Computed values

Crystal & Case & Functional & Remark & Energy of the +1/-1 charge transition level above the valence-band maximum of silicon [eV] \\
\hline
O vacancy with added Cl near the SiO2/Si(001) interface (model 2) & depth in Si = 0.8 Å, relative to interface 1 & HISS & one site in one model; the passivant doesn't stay bonded at the defect; the same calculation in HSE06 missed its lab check & 0.93 \\